{"compound": "LaScSe3", "space_group": "Pnma, #62", "method": "GGA-PBEsol", "remark": "doubtful", "static relative permittivity": 25}
{"compound": "NaLuO2", "space_group": "P6_3/mmc, #194", "system": "at p = 2 GPa", "method": "GGA-PBEsol", "static relative permittivity": 14}